Simulation summary

## InAlP2 (P-4m2), Ir on In's site
hybrid DFT (HSE06) results
nearest-neighbour Ir–P distance, charge state +2: 2.28 Å
Ir dopant offset from the lattice site at q = +2: 0.02 Å
nearest-neighbour Ir–P distance, charge state +1: 2.30 Å
Ir dopant offset from the lattice site at q = +1: 0.02 Å
nearest-neighbour Ir–P distance, charge state 0: 2.31 Å
Ir dopant offset from the lattice site at q = 0: 0.03 Å